Calculated properties

DFT-HSE06 predicts that the O-for-N substitution at a threefold N bonded to three Ga, close to the interface between Si₃N₄ and the polar faces of GaN (1.1 Å deep in GaN, interface 2, N-face (000-1) GaN/Si₃N₄) (remark: one site in one model; shallow levels aren't counted; the carrier is trapped on other atoms nearby) has an equilibrium trap charge state with the Fermi level at E_v of GaN of 1 e and a stable charge state at the CBM of GaN of 0.00 e.